Computed values

r²SCAN predicts that Sr3YScAs4 in P21/m has a density of 4.34 g/cm³, an energy above competing phases of 96 meV/atom and a cohesive energy of 4.21 eV/atom.

r²SCAN predicts that TiZnSn6 in P-3 has a density of 5.75 g/cm³, an energy above competing phases of 77 meV/atom, a cohesive energy of 3.25 eV/atom and a states at Fermi level of 0.16 per eV per atom.

r²SCAN+rVV10 predicts that MgPdBi2 in P3m1 has a density of 8.76 g/cm³, an energy above competing phases of 186 meV/atom, a cohesive energy of 3.02 eV/atom and a states at Fermi level of 0.50 per eV per atom.

r²SCAN+rVV10 gives FeAlSb in F-43m a density of 6.26 g/cm³, an energy above competing phases of 237 meV/atom, a cohesive energy of 3.77 eV/atom and a states at Fermi level of 0.49 per eV per atom.

r²SCAN+rVV10 gives MgAu2S2 in I41/amd a density of 7.85 g/cm³, an energy above competing phases of 261 meV/atom and a cohesive energy of 3.57 eV/atom.

r²SCAN+rVV10 gives Co2NbTe6 in P-3m1 a density of 7.47 g/cm³, an energy above competing phases of 17 meV/atom, a cohesive energy of 3.82 eV/atom and a states at Fermi level of 0.47 per eV per atom.

r²SCAN+rVV10 gives Hf2TeO6 in C2/c a density of 8.59 g/cm³, an energy above competing phases of 101 meV/atom and a cohesive energy of 6.52 eV/atom.

r²SCAN predicts that LaNiB in P21/c has a density of 6.76 g/cm³, an energy above competing phases of 8 meV/atom, a cohesive energy of 5.35 eV/atom and a states at Fermi level of 0.51 per eV per atom.

r²SCAN gives ZrNbMoN5 in Pnma (no spin) a density of 5.45 g/cm³ and a cohesive energy of 6.21 eV/atom.

r²SCAN gives Mg2Si2(BF4)3F9 in P3 a density of 2.64 g/cm³, an energy above competing phases of 67 meV/atom and a cohesive energy of 5.07 eV/atom.

r²SCAN gives LaGa3O6 in P21/c a density of 6.51 g/cm³, an energy above competing phases of 65 meV/atom and a cohesive energy of 5.41 eV/atom.

r²SCAN+rVV10 gives Y2RuO7 in P21 a density of 4.63 g/cm³, an energy above competing phases of 63 meV/atom and a cohesive energy of 5.89 eV/atom.

r²SCAN+rVV10 gives Ga2GeSb in R3m (NSP calculation) a density of 5.50 g/cm³, a cohesive energy of 3.26 eV/atom and a states at Fermi level of 0.118 per eV per atom.

r²SCAN predicts that CsRb2As in Fm-3m has a density of 4.02 g/cm³, an energy above competing phases of 12 meV/atom and a cohesive energy of 1.66 eV/atom.

When In2O (phase not stated) is measured, the density is 6.99 g/cm³. r²SCAN predicts that In2O in P21/m has a density of 6.65 g/cm³, an energy above competing phases of 125 meV/atom, a cohesive energy of 3.45 eV/atom and a states at Fermi level of 0.24 per eV per atom.

r²SCAN predicts that ZrMoO4 in P21/c has a density of 6.01 g/cm³, an energy above competing phases of 34 meV/atom, a cohesive energy of 6.67 eV/atom and a states at Fermi level of 0.08 per eV per atom.